First-principles data

Formula, Space group, Functional, Remark, Elastic Debye temperature θD [K]
Ag4 Au1 In1, Cmmm, PBEsol, -, 206.6
Fe6 Ga1 Ge1, P6̄m2, SevenNet-0 (machine-learned potential), -, 314.6
Ba2AuSe, Cmcm, PBEsol, -, 150.5
Ag3 As1 Cs1 P1 Rb2, R3m, r2SCAN, -, 159.1
InGaSe2, P-1, PBEsol, -, 171.9
Ag2 Cr2 Mn1 S6, C2/m, PBEsol, -, 231.4
N1 Pt1 V3, C2/m, PBEsol, -, 494.5
Mg1 Se3 Zn2, I4̄m2, PBEsol, -, 256.7
ordered Cd₀.₂₅Hg₀.₂₅Zn₀.₅Se, Pm, GAM, -, 192.0
Co1 Cr1 Mn1 Si1, F4̄3m, PBEsol, doubtful, 564.9
Hf1 Ni1 Sc1, Pnma, PBEsol, -, 271.4
V3WRu2, Cmmm, PBEsol, -, 463.6
HfTi2Ru4Al, Pmmm, MACE-MPA-0 (machine-learned potential), -, 455.2
HfZr2SnO8, P-42m, PBEsol, -, 406.7
Mo2 Ti1, I4/mmm, PBEsol, -, 443.1
In4GaAsSb4, R3m, PBEsol, -, 208.6
Ba2Cu2BiS5, C2/m, PBEsol, -, 254.1
Ba2 Ge1 O2 S2, P2₁/m, PBEsol, -, 253.3
Al3 Co1 Cu2 Li2 Zr1, Amm2, PET-OMat-S (machine-learned potential), -, 348.2
Co4PdPt3, Cm, EAM (force field), -, 266.2
Ca3 Hf1 O8 Sr3, C2/m, r2SCAN, -, 482.3
Ca1 N8 Na3 Ta4, R3̄m, PET-MAD-S 1.6 (machine-learned potential), -, 541.9
ordered Sc₀.₄In₀.₄Ga₀.₂N, C2/m, PBEsol, -, 614.8
ZrIr5, P2/m, r2SCAN, -, 404.1